bare (110)-oriented tungsten surface, surface W atom (bonded to 10 W, and to S of the adsorbate; 0.1 Å above the adsorbate-free surface's top heavy atom; one of 2 alike) beside intact adsorbed MeSH, adsorption density 0.88 nm⁻² by r²SCAN on r²SCAN+rVV10 geometries (remark: at best metastable, as a reacted form is lower) => Bader charge of W (ground state) 0.13 e, Bader charge of W (with the core hole, counting its charge) -0.46 e